wurtzite gallium mononitride in P6₃mc, #186, O-F pair (O_N–Fᵢ), charge 0, Cs symmetry, local vibrational mode: the 2nd highest of 5, mostly of atoms other than the defect's O and F by RPBE at r2SCAN's lattice (remark: may lie within the host's longitudinal optical band) → harmonic wavenumber (72-site cell, one k-point) 764 cm-1
(101)-oriented alpha-cristobalite SiO₂ with 4.9 Q3 Si-OH surface sites per nm², band of the Zr-O stretch of O bonded to Hf and Zr (mixed with the Hf-O stretch of O bonded to Hf and Zr; one mode per cell) at the reacting site after the step Hf-O-H* + ZrCl4 → Hf-O-ZrCl3* + HCl (earlier: HfCl4 binds at O-H and loses Cl as HCl, then H2O replaces the grafted group's Cl with OH, releasing HCl (three times)), lateral cell size 1.6 nm² by r2SCAN+rVV10 (remark: such values missed their lab check in r2SCAN+rVV10; the product may have lower forms; less sure, as it couples to atoms that were held) → harmonic wavenumber 624 cm-1, harmonic wavenumber with D in place of H 608 cm-1